reaction Cu(hfac)2* → Cu(CF3C(O)CC(CF3)O)(hfac)* + H* on Al/Cu-terminated η2-CuAl(001) (axes b < c < a), hfac: hexafluoroacetylacetonate
functional: RPBE//rev-vdW-DF2
remark: this method puts whole depositions too far uphill
reaction energy with each species adsorbed separately: 0.01 eV

gas-phase reaction Al(SiH3)3 → Al(SiH3)2 + SiH3
functional: a collision-limit estimate on r2SCAN-D4//PBE0-D3(BJ)
remark: not checked against measurements
upper bound on log10(k∞/s⁻¹) at 200 °C: -10.5
upper bound on log10(k∞/s⁻¹) at 300 °C: -5.4
upper bound on log10(k∞/s⁻¹) at 400 °C: -1.9

α-cristobalite SiO<sub>2</sub>(101) with a single-silanol density of 4.9 nm⁻², band of the Si-O stretch of OH bonded to Hf and Si (one mode per cell) at the reacting site after the step Hf-O-H* + Ti(OMe)4 → Hf-O-Ti(OMe)3* + MeOH (earlier: HfCl4 binds at O-H and loses Cl as HCl, then H2O replaces the grafted group's Cl with OH, releasing HCl (three times)), cell covering 1.6 square nanometres
functional: r2SCAN+rVV10
remark: not checked against measurements; the product may have lower forms
I<sub>IR</sub> per cell (E ⊥ surface): 47 km/mol

B diffusion along the coincidence interface of Rh(111) with N-terminated wurtzite AlN(000-1), 4:3 surface unit cells, twist angle 30°, in-plane strain in AlN of -0.1% and -0.1%
functional: RPBE
remark: the same calculation in r2SCAN missed its lab check; an idealized interface
B_i migration barrier, [-101] direction: 1.36 eV
B_i migration barrier, [1-21] direction: 1.36 eV

V_O+S near the SiO<sub>2</sub>/4H-SiC polar-face interfaces, depth 0.7 Å in a-SiO<sub>2</sub> from interface 2, on C-face 4H-SiC (000-1)
functional: TASK
remark: one site in one model; one charge is only metastable; the same calculation in HSE06 missed its lab check
(+1/0) charge transition level above the VBM of 4H-SiC: -0.18 eV
(0/-1) charge transition level above the VBM of 4H-SiC: 3.95 eV
(0/-2) charge transition level above the VBM of 4H-SiC: 3.69 eV
(-1/-2) charge transition level above the VBM of 4H-SiC: 3.43 eV

bare W(110), surface W atom (bonded to 10 W, and to B of the adsorbate; level with the adsorbate-free surface's top heavy atom) beside the adsorbed product of the step BH3 → BH2* + H*, coverage 0.88 per nm²
functional: r2SCAN+rVV10
remark: the product may have lower forms
W-W bond length (min): 2.69 Å
longest W–W bond: 3.18 Å
length of the W-B bond to the adsorbed species: 2.69 Å

V_Al defect in the interface region of Al<sub>2</sub>O<sub>3</sub> on Al<sub>0.25</sub>Ga<sub>0.75</sub>N(0001), 3.4 Å into the Al0.25Ga0.75N from interface 1, the Ga face, (0001), of Al0.25Ga0.75N against Al2O3, at a site bonded to 4 N, Fermi level at the VBM of Al0.25Ga0.75N, against fcc Al
functional: r2SCAN
remark: one site in one model; not checked against measurements
ΔE<sub>f</sub>, charge state 0: 9.25 eV
ΔE<sub>f</sub>, charge state -1: 10.16 eV
ΔE<sub>f</sub>, charge state -2: 11.55 eV
ΔE<sub>f</sub>, charge state -3: 13.54 eV

monoclinic Ga<sub>2</sub>O<sub>3</sub>, Be-H pair (Be<sub>Ga</sub>–H<sub>i</sub>), charge +1, spin 1/2, on the Ga site with 4 O at a mean 1.84 Å, about C1 symmetry, nucleus: Ga with 6 O at 1.91 to 2.11 Å, 2.11 Å from the atom with the most spin
functional: DD-PBE0 on HSE06 geometries
⁶⁹Ga quadrupolar coupling constant C<sub>Q</sub>: 16.0 MHz
atomic spin population (Voronoi partitioning): -0.005 electrons